Simulation summary

According to r²SCAN+rVV10, SnPbS2(21-34) surface [R-3m, No. 166] has a surface energy of 0.38 J/m2.

According to r2SCAN meta-GGA, Al2Co4FeZr(112) surface [P4/mmm, No. 123] has a surface energy of 2.27 J/m2.

According to r2SCAN meta-GGA, ScBeON(210) surface [Pca21, No. 29] has a surface energy of 1.32 J/m2.

According to r2SCAN meta-GGA, the (110) surface of η-Mn3N2 [I4/mmm] has a surface energy of 1.01 J/m2.